Calculated properties

According to RPBE ΔSCF on r2SCAN+rVV10 geometries, a surface Ni atom (bonded to 5 Si, and to Al of the adsorbate; 0.2 Å below the adsorbate-free surface's top heavy atom) beside intact adsorbed AlMe2(OiPr) on clean (010) face of orthorhombic NiSi (Pnma, shortest axis b) (coverage 0.44 per nm²) (remark: its lab check passed, but had no case like this; the thin slab distorts; the surface is metastable, as it has a lower form; at best metastable, as a reacted form is lower) has a Ni 2p3/2 binding energy shift relative to the substrate peak of -0.26 eV.
At the HSE06 ΔSCF on r2SCAN geometries level, Ca on Hf's site next to S on O's site in monoclinic HfO2 (space group P21/c) (charge +2, on the O site with 3 Hf at 2.04 to 2.14 Å, atom: O with 1 S at 1.65 Å, 2 Hf at 2.09 to 2.48 Å and 1 Ca at 2.32 Å, 1.6 Å from the defect) (remark: such values missed their lab check) shows an O 1s core-level shift relative to the same site in the perfect crystal of 2.54 eV and a ΔEB(O 1s) relative to the perfect-crystal O site average of 2.28 eV.
At the transition-state theory on r2SCAN+rVV10 level, the reaction Si-O + H2 → Si-H + H-O of one molecule with one Si-O bond in amorphous La2Si2O7 (at one 1.63 Å bond picked for a low transition state, with the attacked Si bonded to 4 O, and the leaving O to 1 Si and 2 La at angles of 99° and 124° to the bond) (remark: not checked against measurements; a learned potential made the glass; other bonds change too; the search is unsure in glasses with a metal; the highest of 2 saddles; rough, as the saddle's unstable mode wasn't resolved; includes a lasting rearrangement of the glass; a higher saddle may lie on the way; no tunnelling or back reaction) shows a log10 of the reaction rate per bond in s⁻¹ at 400 °C, in equilibrium with the gas at 1 bar of -6.1 and a log10 of the reaction rate per bond in s⁻¹ at 900 °C, in equilibrium with the gas at 1 bar of -0.7.
At the TASK on r2SCAN+rVV10 geometries level, HfS2 (P-3m1) with 4.17% of the Hf sites occupied by Ta (6.2×10²⁰ cm⁻³) (bulk layered crystal, periodic array of neutral dopants, at the undoped r2SCAN+rVV10 lattice, site symmetry -3m, no spin-orbit coupling) (remark: not checked against measurements; another form is close in energy, and other methods may prefer it) shows a majority-channel Ta d-level centroid in the conduction band, E − E_VBM of 1.98 eV, a minimum energy of the spin-majority Ta d level in the CB, measured from the valence band maximum of 1.81 eV, a top of the Ta d level in the majority-spin channel of the conduction band above the valence band maximum of 2.04 eV, a majority-channel occupation of the conduction-band Ta d level of 0.0 % and a Ta weight of the majority-spin Ta d level in the conduction band of 41 %.
According to HISS, O_i in the interfacial region of Si4O5N2 on Si(001) (2.7 Å into the amorphous Si4O5N2 from interface 1, bonded to 1 N + 1 Si at charge 0, bonded to 2 Si at charge -2) (remark: one site in one model; not converged with the cell's size; the same calculation in HSE06 missed its lab check) has an effective correlation energy U (negative for negative-U behavior), charge state -1 of 0.32 eV.
At the r2SCAN+rVV10 level, the etch step *Zr + *OH + HI(g) → *Zr-I + H2O(g) (HI turning OH into H2O) on hydroxyl-covered monoclinic ZrO2(001) bearing 7.5 μ-OH per nm² (1.07 nm² cell) (remark: charges from the smooth valence density) shows a Bader charge of the reacting O atom at the transition state of -1.30 e, a Bader charge of the reacting I atom at the transition state of -0.18 e and a Bader charge of the reacting H atom at the transition state of 0.15 e.
At the LAK on r2SCAN geometries level, a Ga atom (bonded to 4 O; 3.19 Å from the defect) at interstitial H (charge -1; as H on metal; nearest metals Zn at 1.6 Å, Ga at 1.7 Å, Ga at 3.2 Å, Ga at 3.5 Å and Zn at 3.6 Å) in amorphous In-Ga-Zn oxide (In:Ga:Zn = 2:3:1) (remark: such values missed their lab check; a learned potential made the glass; usually not the lowest form at this charge; the sign means little, as η is near 1) shows a ⁷¹Ga NMR quadrupolar coupling parameter C_Q of -25.8 MHz.
At the r²SCAN level, P21/c HfO2 co-doped with 12.5% Gd and 6.25% Si on the cation sublattice, charge-compensated by vacancies on 3.12% of O sites (stress-free, one quasi-random Hf26Gd4Si2O62 cell) (remark: not checked against measurements; the polar phase is strongly distorted) shows an energy difference from the polar Pca2_1 phase, E − E(Pca2_1) of -14.5 meV per formula unit.
At the RPBE+D4 level, Ti at the coincidence interface of Cu(111) with two sheets of 2H-MoS2 (one solute atom per 1.04 nm², matched at 19:12 surface cells, rotated by 6.6°, MoS2 strained by -0.2% and -0.2%) (remark: the same calculation in r2SCAN missed its lab check; an idealized interface, with no sites tried inside the MoS2) shows a Rice-Wang ΔW_sep per solute, solute retained on the cleaved Cu surface (< 0 embrittling) of 0.78 eV.
According to r²SCAN, the Ga vacancy plus 3 H near the interface of Al2O3 on GaN(0001) (3.4 Å into the GaN from interface 1, the Ga face, (0001), of GaN against Al2O3) (remark: one site in one model; includes a wider rearrangement of the stack; not checked against measurements) has a −ΔE for the capture of 3 free H atoms, with q = 0 before and after capture of 14.10 eV and a binding energy relative to 3 free H atoms (positive if bound), Fermi level at the CBM of GaN of 10.59 eV.
At the rev-vdW-DF2 level, the band of the W-F stretch of F bonded to Ru and W (the higher in wavenumber of 2 such; one mode per cell) at the reacting site after the step WF6 → WF5* + F* on uncovered (0001) face of ruthenium (1.0 nm² cell) (remark: not checked against measurements; the product may have lower forms) shows a surface-normal component of the infrared intensity per cell of 0.0 km/mol.
According to r2SCAN-D4/SMD//B3LYP-D4, Ge-Si oxidation in GeH(SiH3)2-SiH3 (cluster model for SiGe) by peroxyethanoic acid with added HF, aqueous (3 further explicit waters, etchant at 1 mol/L, its parts already together, one-step oxidation) (remark: this method missed its lab check; ωB97M-V's barriers for Ge and SiGe are far above those from measured etch rates) has an overall free-energy barrier ΔG‡ (25 °C, largest climb from the reactants or any earlier minimum) of 79.2 kJ mol⁻¹ and a log10 of the reaction rate per bond in 1/s from the Eyring equation at 25 °C with the preassociated etchant complex at 1 M of -1.1.
According to r2SCAN + T-matrix and Boltzmann transport, interstitial Na in c-In2O3 (charge +1, no free-carrier scattering) (remark: this method missed its lab check on dopants that give free carriers; the defect's scattering is probably a little low) has a κL at 300 K with 1 × 10¹⁷ defects/cm³ of 13.4 W/m·K, a phononic thermal conductivity at 300 K with 1 × 10¹⁸ defects per cubic centimeter of 13.4 W/m·K, a lattice thermal conductivity at 300 K for a defect concentration of 1 × 10¹⁹ cm⁻³ of 13.3 W/m·K, a κph (T = 300 K, N_def = 1 × 10²⁰ cm⁻³) of 12.3 W/m·K and a lattice thermal conductivity at 300 K for a defect concentration of 1 × 10²¹ cm⁻³ of 8.80 W/m·K.
At the r2SCAN+rVV10 level, the etch step (*Ge)(*Si)Ge(OH)2 + H2O(g) + H2O(g) → (*Si)Ge(OH)3 + *GeH + H2O(g) (H2O breaking the Ge-Ge back bond, with a second H2O as the proton's relay; once the site has reacted with 1 H2O) on Si0.5Ge0.5(100)(2×1) with two H per dimer (one on each atom) (at the Ge that starts bonded to O at 1.79, O at 1.80, Si at 2.40 and Ge at 2.44 Å, whose 2.44 Å bond breaks, 1.22 nm² cell) (remark: one random arrangement of the alloy) shows a length of the new germanium–oxygen bond in the reaction product of 1.79 angstrom and a length of the new germanium–hydrogen bond in the reaction product of 1.54 angstrom.
At the G0W0@ωB97X-D3(BJ)//ωB97X-D3(BJ) level, gaseous WOCl4(SMe2) (name: tetrachloro(dimethyl sulfide)oxotungsten) (remark: not checked against measurements) shows a binding energy of the occupied level numbered 7 from the HOMO, degenerate sets counted once of 12.8 eV, a binding energy of the occupied level numbered 8 from the HOMO, degenerate sets counted once of 13.1 eV, a binding energy of the occupied level numbered 9 from the HOMO, degenerate sets counted once of 13.7 eV, a binding energy of the occupied level numbered 10 from the HOMO, degenerate sets counted once of 13.9 eV, a binding energy of the occupied level numbered 11 from the HOMO, degenerate sets counted once of 14.5 eV and a binding energy of the occupied level numbered 12 from the HOMO, degenerate sets counted once of 14.5 eV.
According to r²SCAN, an O atom (bonded to 2 In and 2 Ga; to 2 Ga and 1 Zn without the defect; 2.22 Å from the defect) at an O vacancy with one H 3.3 Å away (charge -1; as H on metal; the missing O was bonded to 2 Ga and 1 Zn; the metals nearest to the vacant site are Ga at 1.6 Å, In at 2.0 Å, Ga at 2.2 Å, Zn at 3.3 Å and In at 3.7 Å) in amorphous 10:1:1 indium-gallium-zinc oxide (remark: not checked against measurements; a learned potential made the glass; it may ionize in a larger cell; metals trap two of the electrons, and in HSE06 such forms are almost never as stable as charge +1; includes a lasting rearrangement of the glass; without the cell's charged background, about 0.2 eV higher per unit of positive charge; with the core hole its sign may differ) has an initial-state oxygen 1s core-electron binding energy minus its mean value in the film without defects of -0.13 eV and an O 1s binding energy shift in the initial-state approximation, relative to the same atom without the defect of -0.43 eV.
At the BEEF-vdW on rescaled rev-vdW-DF2 geometries level, outward diffusion of carbon at the ferromagnetic Co(0001) surface (2.1 C atoms/nm², from its most stable site up to 2.15 Å deep to that on the surface) (remark: the same calculation in rev-vdW-DF2 missed its lab check) shows an overall ΔE‡ (no ZPE correction) of 1.00 eV.
According to r2SCAN on HSE06 geometries, Ni on Al's site in α-Al2O3 (space group R-3c) (charge 0, spin 1/2, about C1 symmetry, nucleus: O with 3 Al at 1.88 to 2.00 Å and 1 Ni at 1.89 Å, 1.89 Å from the atom with the most spin) (remark: in a test radical the isotropic part was over 25% off the all-electron value) has a ¹⁷O A_iso of 1.75 MHz and an anisotropic part b of the ¹⁷O hyperfine interaction (A∥ = a_iso + 2b) of 5.25 MHz.
According to transition-state theory on r2SCAN+rVV10, one NH3 molecule in amorphous GeO2 (at one cell's bottleneck, centred 2.81 Å from the nearest atom of the undisturbed glass, closest contact H to O 2.24 Å) (remark: not checked against measurements; a learned potential made the glass; one of the path's saddles is unconfirmed, so the barrier may be too low; a lower path may be missing; uncertain by an order of magnitude or more; a real film may be far more permeable) has a common logarithm of that cell's permeation coefficient in mol/(m s Pa) for a dilute gas at 200 °C of -12.1 and a common logarithm of that cell's permeation coefficient in mol/(m s Pa) for a dilute gas at 400 °C of -12.6.
According to PBEsol on r2SCAN geometries, Sc on Ti's site in TiC (space group Fm-3m) (remark: not checked against measurements) has a defect formation energy of dissolved Sc, chemical potentials fixed by bulk Sc and bulk Ti of 1.36 eV.
At the rev-vdW-DF2 level, the reaction Al(CH3CH(CH2)CH3)2I* → Al(CH3CH(CH2)CH3)I* + CH3CH(CH2)CH3* on Al/Cu-terminated θ-CuAl2(101) shows a transition-state Al–C bond length for the bond being broken of 2.45 angstrom, an imaginary frequency of the transition state (magnitude, rigid slab) of 82 cm⁻¹, a net Bader charge of the adsorbate at the transition state of -0.22 e and a ZPE correction to the forward barrier of -0.02 eV.
According to DD-PBE0 on HSE06 geometries, a defect pair of La incorporated on the Zr sublattice and Y incorporated on the Zr sublattice in ordered Hf0.5Zr0.5O2 (space group Pc) (polar orthorhombic phase, Hf and Zr in alternate (001) planes, charge -1, spin 1/2, about C1 symmetry, nucleus: Y with 8 O at 2.14 to 2.92 Å, part of the defect, 2.23 Å from the atom with the most spin) (remark: this charge is never the stable one) has a Voronoi spin population of the atom of -0.006 electrons.
At the harmonic transition-state theory on rev-vdW-DF2 level, the reaction WH2Cp2* + O* → WH2(cyclo[CCHCHCHCH])(Cp)* + OH* on W(110) (remark: this method missed its lab check on barriers; an adsorbate's ring lies on the surface, and has nearly left its metal) shows a 200 °C forward rate constant per site at unit coverages, log10(k/s⁻¹) of -2.2, a 300 °C forward rate constant per site at unit coverages, log10(k/s⁻¹) of 0.5, a 400 °C forward rate constant per site at unit coverages, log10(k/s⁻¹) of 2.4 and a log10 of the reverse reaction rate per site in s⁻¹ at unit coverages and 300 °C of 4.6.
According to PBE0-D3(BJ)/SMD//B3LYP-D4, the aqueous-phase oxidation of Cd(OH)(H2O)2-TeH (a model cluster for CdTe) with H2O2 at the Cd-Te bond (3 further explicit waters, etchant at 1 mol/L, multistep oxidation) (remark: this method missed its lab check; B3LYP-D4 and ωB97M-V disagree, so the saddle may be misplaced; the metal has fewer neighbors than in many solids, so may react far more easily than its film; the metal may hold too few waters; ωB97M-V's barriers on metals are below measured ones) has a ΔG‡(25 °C, largest rise from reactants or any earlier minimum, incl. off-path) of 80.7 kJ mol⁻¹ and a log10(k_Eyring/s⁻¹) per bond at 25 °C with 1 mol/L etchant of -1.3.